formula	space group	case	theory	remark	result
Ca2Ni2O5	P4/mmm, tetragonal	+2.4% (110) biaxial strain	SG4	-	electronic density of states near the Fermi level (within about 0.2 eV) 0.606 states/eV per atom; E(ε) − E(0) 9.817 meV/atom; direction-averaged in-plane stress σ_ip (positive for tension) 6.097 GPa
TaCoIr	Cmcm, orthorhombic	using the TaCoNi cell parameters	HISS	-	electronic density of states near the Fermi level (within about 0.2 eV) 0.463 states/eV per atom
CoCu7	P-6m2, hexagonal	using the Cu7Ag cell parameters	BLYP	-	electronic density of states near the Fermi level (within about 0.2 eV) 0.724 states/eV per atom; spin polarization near E_F -55.61 %; highest spin magnetic moment among all atomic sites 1.294 μ_B
Sr3C	Cmme, orthorhombic	external pressure of 2 GPa	DFT (PBEsol)	-	electronic density of states near the Fermi level (within about 0.2 eV) 1.074 states/eV per atom
Ni5CuSi4	P4/mmm, tetragonal	-	DFT (PBEsol)	-	electronic density of states near the Fermi level (within about 0.2 eV) 0.362 states/eV per atom
V6SnPb	Pm-3, cubic	using the V6AlSn cell parameters	MS-PBEl	doubtful: the cells may be in different spin or electronic states, so their differences needn't come from the stated change	electronic density of states near the Fermi level (within about 0.2 eV) 1.350 states/eV per atom
Co5Pt4	I4/mmm	-	DFT (PBEsol)	-	electronic density of states near the Fermi level (within about 0.2 eV) 1.095 states/eV per atom; spin polarization near E_F -50.71 %; highest spin magnetic moment among all atomic sites 1.802 μ_B
Si2C3	Imma	+2.4% biaxial strain in the (010) plane	MS1	doubtful: the k-mesh, or the interpolation on it, may be too coarse	electronic density of states near the Fermi level (within about 0.2 eV) 0.212 states/eV per atom
W2Cu	P6_3/mmc, hexagonal	-	optPBE-vdW	-	electronic density of states near the Fermi level (within about 0.2 eV) 0.618 states/eV per atom
Hf2VGe2	P4/mbm, tetragonal	-	hybrid DFT (HSE06)	-	electronic density of states near the Fermi level (within about 0.2 eV) 0.350 states/eV per atom
FeAg2Al3Ga3	P-62m, hexagonal	-	DFT-LDA	-	electronic density of states near the Fermi level (within about 0.2 eV) 0.597 states/eV per atom
CaAu2Al	P6_3/mmc, hexagonal	using the CaCu2Al cell parameters	DFT-LDA	-	electronic density of states near the Fermi level (within about 0.2 eV) 0.414 states/eV per atom
BaCo2Ge	P6_3/mmc, hexagonal	external pressure of 1.5 GPa	TM	-	electronic density of states near the Fermi level (within about 0.2 eV) 0.899 states/eV per atom; spin polarization near E_F -27.89 %; highest spin magnetic moment among all atomic sites 1.399 μ_B
orthorhombic copper germanide	-	-	optB88-vdW	-	electronic density of states near the Fermi level (within about 0.2 eV) 0.267 states/eV per atom
Hf4MnRh3	P4/mmm, tetragonal	-	DFT (r2SCAN)	-	electronic density of states near the Fermi level (within about 0.2 eV) 0.575 states/eV per atom
Ag5Sn	R32	-	DFT (PBEsol)	-	electronic density of states near the Fermi level (within about 0.2 eV) 0.266 states/eV per atom
HfVSb	I4/mmm, tetragonal	+0.5% (110) biaxial strain	revTPSS	-	electronic density of states near the Fermi level (within about 0.2 eV) 0.550 states/eV per atom
OsSn2	I4/mcm, tetragonal	-	OFR2	-	electronic density of states near the Fermi level (within about 0.2 eV) 0.751 states/eV per atom
WMo5Al2	P-4m2	-	r²SCAN+D3(BJ)	-	electronic density of states near the Fermi level (within about 0.2 eV) 0.439 states/eV per atom
Cu4ZnPb	P-1, triclinic	-	DFT (r2SCAN)	-	electronic density of states near the Fermi level (within about 0.2 eV) 0.274 states/eV per atom
Pt7Al	Fm-3m, cubic	external pressure of 2 GPa	hybrid DFT (HSE06)	doubtful	electronic density of states near the Fermi level (within about 0.2 eV) 0.852 states/eV per atom
CaLaZn	I4mm	-0.8% uniaxial strain along [100]	TM	-	electronic density of states near the Fermi level (within about 0.2 eV) 0.925 states/eV per atom; ⟨v_F⟩ 2.617 10⁵ m/s
Ru4NiAl5	C2/m, monoclinic	using the Ru4NiSi5 cell parameters	N12	-	electronic density of states near the Fermi level (within about 0.2 eV) 0.439 states/eV per atom
Ti2Te3	R-3, rhombohedral	-	PBEsol+SOC	-	electronic density of states near the Fermi level (within about 0.2 eV) 0.681 states/eV per atom
Fe2Ir2Pd3	R3m, rhombohedral	-	HSEsol	-	electronic density of states near the Fermi level (within about 0.2 eV) 0.505 states/eV per atom; spin polarization near E_F -39.61 %; highest spin magnetic moment among all atomic sites 3.498 μ_B
Co2AuCu2In	P3m1, trigonal	external pressure of 4 GPa	DFT-LDA	-	electronic density of states near the Fermi level (within about 0.2 eV) 1.095 states/eV per atom; spin polarization near E_F -58.01 %; highest spin magnetic moment among all atomic sites 0.974 μ_B
Ti2MnIr2PdAl2	P-4m2, tetragonal	+2.4% (001) biaxial strain	WC	-	electronic density of states near the Fermi level (within about 0.2 eV) 0.372 states/eV per atom
Mg4ZnGa	P4/mmm	+3% uniaxial strain along [100], other dimensions held	DFT (r2SCAN)	-	electronic density of states near the Fermi level (within about 0.2 eV) 0.344 states/eV per atom; stress along the uniaxial loading direction (positive for tension) 2.243 GPa
V2TaGe6	C222, orthorhombic	-	DFT (r2SCAN)	-	electronic density of states near the Fermi level (within about 0.2 eV) 0.471 states/eV per atom
CoSn2 (cobalt distannide)	I4/mcm, tetragonal	-	DFT-LDA	-	electronic density of states near the Fermi level (within about 0.2 eV) 0.506 states/eV per atom
Ti3NbCu2	P4/mmm, tetragonal	+2.4% (100) biaxial strain	DFT (r2SCAN)	-	electronic density of states near the Fermi level (within about 0.2 eV) 1.337 states/eV per atom
TaW2S2Se4	P3m1, trigonal	-	rVV10	-	electronic density of states near the Fermi level (within about 0.2 eV) 0.347 states/eV per atom